According to r2SCAN+rVV10, Ba3FeSe6U (#167) has a magnetic moment of 0.00 μB/atom. At the r2SCAN+U level, Pb2CeFeO6 (R3) shows a magnetic moment of 0.00 μB/atom. According to r2SCAN+U, BaMn6O12 (#12) has a magnetic moment of 0.00 μB/atom. According to DFT-r2SCAN, CdF12Mg3Rb2 (#166) has a magnetic moment of 0.11 μB/atom. According to r2SCAN+rVV10, Br3ClIr (#9) has a magnetic moment of 0.00 μB/atom. At the DFT-r2SCAN level, CaMn2O5S2Sr3 (#119) shows a magnetic moment of 0.00 μB/atom. At the DFT-r2SCAN level, AsNa4Pu3S8 (#166) shows a magnetic moment of 0.94 μB/atom. According to DFT-r2SCAN, MgCoNiIn (F-43m) has a magnetic moment of 0.00 μB/atom. According to DFT-r2SCAN, Ag3ZnF6 (P21/c) has a magnetic moment of 0.00 μB/atom. At the DFT-r2SCAN level, B4Fe3 (#71) shows a magnetic moment of 0.00 μB/atom. At the DFT-r2SCAN level, Li6MnS4 (P42/nmc) shows a magnetic moment of 0.00 μB/atom. At the r2SCAN+U level, Lu2NiTiO6 (R-3) shows a magnetic moment of 0.00 μB/atom.